rev-vdW-DF2//r2SCAN+rVV10 run on Br-substituted m-HfO2(-111), initially bare, with 1.5 O per nm² removed and 2 Br added for each, reaction O(surface) + Br2(g) → 2 Br(surface) + 1/2 O2(g), 1.31 nm² supercell (remark: not checked against measurements) finished: mean reaction energy between zero coverage and this coverage = -0.47 eV